{"compound": "a free-standing (011) film of 8 cation layers cut from polar orthorhombic (Pca21) HfO2", "system": "polar axis c, with 3 HF taken up on each face per 37 Å² cell", "method": "r²SCAN+rVV10", "remark": "not checked against measurements; sensitive to the arrangement of H", "vacuum level at the polarization's positive face minus that at its negative face [eV]": -1.75}
{"compound": "isolated slab with 6 metal-atom layers built from bulk ferroelectric Pca21 ZrO2 in the (001) orientation", "system": "polar axis along c, uptake of 3 H2O per face per 27 Å² cell, face polarity as cut", "method": "r²SCAN on r²SCAN+rVV10 geometries", "remark": "not checked against measurements; the film left that phase as it relaxed, and what it became depends on the search; some molecules are loosely bound and turn easily; sensitive to the arrangement of H", "vacuum level at the polarization's positive face minus that at its negative face [eV]": 0.84}
{"compound": "isolated slab with 6 metal-atom layers built from bulk ferroelectric Pca21 Hf0.5Zr0.5O2 in the (100) orientation", "system": "polar along c, Hf and Zr ordered in alternate layers, after adsorption of 2 H2O on each face of the 26 Å² cell", "method": "PBEsol on r²SCAN+rVV10 geometries", "remark": "not checked against measurements; sensitive to the arrangement of H", "vacuum level at the polarization's positive face minus that at its negative face [eV]": 0.14}